DFT results

Formula, Space group, Case, Method, Result
SnSiGe2, R3m, "neutral Ge vacancy (next to 1 Si and 3 Sn), 28-atom cell", DFT-PBEsol, average DOS within approximately ±0.4 eV of the Fermi level 0.218 states/eV per atom
thenardite (disodium sulfate), "Fddd, orthorhombic", "(001) face, slab thickness = 6.2 Å", DFT-PBE, E_vac − E_CBM 2.38 eV
Cu3Al4, "C2/m, monoclinic", "(100) face, slab thickness = 4.3 Å", DFT (r2SCAN), average DOS within approximately ±0.2 eV of the Fermi level 0.334 states/eV per atom
ordered In0.5Ga0.5Te, "P3m1, trigonal", "Br substitutional on Te (site 5 of 6), dopant: Br, 5.56%", r2SCAN+D3(BJ), unit-cell edge length a 4.177 Å; lattice parameter c 26.07 Å; average distance from the dopant site to its 3 nearest neighbors 2.856 Å; ΔV/V (per-atom volumes) -0.753 %